[r²SCAN] monoclinic Lu2WO6 [P2/c, no. 13]: lowest E_f (antisite pair) = 2.58 eV
[r²SCAN] monoclinic Sr2Zn2In [C2/c, no. 15]: lowest E_f (antisite pair) = 0.42 eV
[r²SCAN] orthorhombic Mn6AlGe [Cmmm, no. 65], elements: metals: lowest E_f (antisite pair) = -0.04 eV
[r²SCAN] TiOsCu [P63/mmc]: lowest E_f (antisite pair) = 1.24 eV
[r²SCAN] MnPdAs [P-62m]: lowest E_f (antisite pair) = 0.21 eV
[r²SCAN] monoclinic MnAl2Si [P2_1/c, no. 14], elements: metals: lowest E_f (antisite pair) = 0.33 eV
[r²SCAN] hexagonal HfMn6Sn6 [P6/mmm, no. 191]: lowest E_f (antisite pair) = 1.29 eV
[r²SCAN] Fe7Ni5 [Cmmm]: lowest E_f (antisite pair) = -0.06 eV
[r²SCAN] tetragonal ErZn12 [I4/mmm, no. 139]: lowest E_f (antisite pair) = 1.75 eV
[r2SCAN+rVV10] tetragonal Cu2MnSiTe4 [I-42m, no. 121]: lowest E_f (antisite pair) = 0.22 eV
[r2SCAN+rVV10] triclinic Ag2HgSnTe3S [P1, no. 1], elements: metals: lowest E_f (antisite pair) = 0.16 eV
[r²SCAN] orthorhombic Mn5Al [Cmmm, no. 65]: lowest E_f (antisite pair) = 0.35 eV
[r2SCAN+rVV10] trigonal Sb4As2Se3 [P-3m1, no. 164], elements: metals: lowest E_f (antisite pair) = 0.11 eV
[r²SCAN] rhombohedral FeCo5Ga4 [R-3m, no. 166], elements: metals: lowest E_f (antisite pair) = 0.29 eV
[r2SCAN+rVV10] chalcopyrite AgGaSe2 [I-42d]: lowest E_f (antisite pair) = 1.55 eV
[r²SCAN] Cu2CdSiSe3S [Cm]: lowest E_f (antisite pair) = 0.38 eV
[r²SCAN] trigonal Co2Ni7 [P-31m, no. 162]: lowest E_f (antisite pair) = -0.02 eV
[r²SCAN] B2 FeRh: lowest E_f (antisite pair) = 0.82 eV
[r2SCAN+rVV10] RbZnAs [P-6m2]: lowest E_f (antisite pair) = 2.59 eV
[HSE06] tetragonal Zn2HfO4 [P4_122, no. 91], elements: metals: lowest E_f (antisite pair) = 0.71 eV
[HSE06] ordered inverse spinel Zn2SnO4 [P4_122, no. 91], elements: metals: lowest E_f (antisite pair) = 0.85 eV
[r²SCAN] rhombohedral SmAgO2 [R-3m, no. 166]: lowest E_f (antisite pair) = 2.98 eV
[r²SCAN] monoclinic Ba2ZnTeO6 [C2/m, no. 12], elements: metals (remark: another defect is cheaper): lowest E_f (antisite pair) = 3.05 eV
[r²SCAN] tetragonal Ta2Si [I4/mcm, no. 140]: lowest E_f (antisite pair) = 4.94 eV